Calculated properties

We ran r2SCAN on ZnCoFe2 (P4mm) and found that its net moment is 1.76 μB/atom.
We ran r2SCAN on TiCoAl (I4mm) (-1.5% uniaxial strain along [001], other dimensions held) and found that its resistivity from phonons at 300 K (in the basal plane) is 56.08 μΩ cm, its resistivity from phonons at 300 K (along c) is 39.14 μΩ cm, its electron-phonon coupling constant λ is 0.596 and its electrons' mean free path at 300 K is 3.380 nm.